hybrid DFT (HSE06) gives ZrMnZnCu3 (R3m) (remark: doubtful: it includes the strain energy of another functional's geometry) an energy of mixing from ZrMnZn4 and ZrMnCu4 in the F-43m structure of -55.01 meV/atom.